When Zr4N(10-2) (P2/m) is calculated with r2SCAN, the work function is 3.81 eV. We ran r2SCAN on NbVCr(001) (Imma) and found that its work function is 4.11 eV.